Computed values

Task: estimate the r2SCAN result for HfZr₅N₆O₃ (space group Cm, #8) (remark: doubtful: it includes the strain energy of another functional's geometry).
Answer: E_mix (ref. Hf₂N₂O and Zr₂N₂O, both Cm) 4.268 meV atom⁻¹

Q: What does r2SCAN give for HfZrN₂O (space group Cm, #8) (remark: doubtful: it includes the strain energy of another functional's geometry)?
A: The E_mix (ref. Hf₂N₂O and Zr₂N₂O, both Cm) is 0.657 meV atom⁻¹.